Computed values

r²SCAN+rVV10 predicts that RuNaK2Cl6 (space group C2/m, #12) has an electron density of states mass of 2.5 m_e, an effective density of conduction states at 300 K of 1e+20 per cm³, a distance to the next conduction band of its spin of 1.60 eV, a distance to the conduction bottom of the other spin of 1.15 eV, a hole mass of 3.5 m_e and a hole density of states mass of 2.4 m_e.
HSE06 gives LiTlCaF6 (space group P42nm) a calculated band gap of 5.61 eV.
r2SCAN gives Zn8Au5Pt (space group I-4, #82) a permittivity at 633 nm (ε1) of -25 and a permittivity at 633 nm (ε2) of 17.
r2SCAN gives Ag2Li3Ge3 (space group Pn-3m, #224) a plasma frequency of 4.33 eV, a rms Fermi velocity of 7.85 ×10⁵ m/s and a resistivity times mean free path of 22.5 ×10⁻¹⁶ Ω m².
r2SCAN gives Ti2VNiIr2Al2 (space group P-4m2) a mean spins with what they induce (V) of 2.58 μB and a mean spins with what they induce (Ni) of 1.06 μB.
r2SCAN gives NaAg2F4 (space group I41/amd) a states at the Fermi level per eV per atom of its element (Ag 4d) of 0.47 and a states at the Fermi level per eV per atom of its element (F 2p) of 0.13.
r²SCAN+rVV10 shifted to the HSE06 gap predicts that NaTaOCl4 (space group C2) has a refractive index at 589 nm (along b) of 1.99, a refractive index at 589 nm (nearly perpendicular to the bc plane) of 2.00 and a refractive index at 589 nm (at 6° from c) of 2.06.
r2SCAN gives SnPdRhLa (space group P-3m1, #164) a states at the Fermi level of 0.63 per eV per atom.
r2SCAN gives W2Rh9Pt (space group P4/mmm) a plasma frequency of 5.14 eV, a rms Fermi velocity of 4.30 ×10⁵ m/s, a resistivity times mean free path of 8.81 ×10⁻¹⁶ Ω m², a lowest plasma frequency of 3.91 eV, a highest plasma frequency of 5.66 eV and a resistivity times mean free path along best axis of 7.38 ×10⁻¹⁶ Ω m².
r2SCAN predicts that CuPd2Sc4 (space group R-3m, #166) has a mean Bader basin volume (Sc) of 12.5 Å³, a mean Bader basin volume (Pd) of 33.0 Å³ and a mean Bader basin volume (Cu) of 20.5 Å³.
r2SCAN predicts that AmBe2K2F8 (space group R-3m, #166) has a net magnetic moment of 0.54 μB per atom.
r2SCAN predicts that Cu2RhZr (space group I-4m2, #119) has an interband ε2 (3 eV) of 16 and an interband ε2 (5 eV) of 11.
r2SCAN predicts that TaV2AuN (space group P4/mmm) has a states at the Fermi level of 0.53 per eV per atom.
r²SCAN shifted to the HSE06 gap predicts that ZnCu3F8 (space group P1, #1) has an onset of direct absorption at 1 per μm of 4.29 eV, a calculated onset above band gap of 0.03 eV, an onset of direct absorption at 10 per μm of 4.30 eV, a direct absorption at 589 nm of 0.00 per μm and an efficiency of an ideal solar cell 0.5 μm thick by direct absorption of 0.0 %.
r2SCAN gives Ga2In3Sr (space group Immm, #71) a plasma frequency of 4.68 eV, a rms Fermi velocity of 7.54 ×10⁵ m/s, a resistivity times mean free path of 18.5 ×10⁻¹⁶ Ω m², a lowest plasma frequency of 4.21 eV, a highest plasma frequency of 5.02 eV and a resistivity times mean free path along best axis of 16.6 ×10⁻¹⁶ Ω m².
r²SCAN+U+rVV10 gives AmMnI6 (space group C2/m, #12) a mean Bader basin volume (Mn) of 13.2 Å³, a mean Bader basin volume (Am) of 21.4 Å³ and a mean Bader basin volume (I) of 47.2 Å³.
r2SCAN gives Sn3Sc5Si (space group P6_3/mcm, #193) a calculated band gap with spin-orbit coupling of 0.00 eV.
HSE06 gives ErPbCsBr6 (space group P312, #149) (remark: 4f levels left out) a calculated band gap of 4.91 eV.
r2SCAN predicts that Pt4Rh4Sb (space group I4/mmm, #139) has a colour CIELAB (L*) of 86, a colour CIELAB (a*) of 0.00, a colour CIELAB (b*) of 1 and a colour CIELAB (C*) of 1.
r2SCAN gives AlMn8NbHf2 (space group P3m1, #156) a net magnetic moment of 0.00 μB per atom.
HSE06 predicts that CrYNdN4 (space group P2_1/m, #11) (remark: 4f levels left out) has a calculated least direct gap of 2.32 eV.
r2SCAN gives WN (space group Cm, #8) a plasma frequency of 2.35 eV, a rms Fermi velocity of 4.70 ×10⁵ m/s, a resistivity times mean free path of 43.2 ×10⁻¹⁶ Ω m², a lowest plasma frequency of 1.73 eV, a highest plasma frequency of 3.05 eV and a resistivity times mean free path along best axis of 25.6 ×10⁻¹⁶ Ω m².
r²SCAN+U+rVV10 predicts that CuAg6Cl12 (space group P-1, #2) has a nearest neighbours (Cu–Cl) of 2.23 Å and a nearest neighbours (Ag–Cl) of 2.40 Å.
r²SCAN+rVV10 gives PuPbBa2S5 (space group Cmc2_1, #36) a net magnetic moment of 0.00 μB per atom.